Calculated properties

Within PET-MAD-S 1.6 (machine-learned potential), In<sub>5</sub>Br<sub>4</sub>I in C2/m, no. 12 (remark: without LO-TO splitting) is found to have a highest Γ-point phonon frequency of 96 cm-1.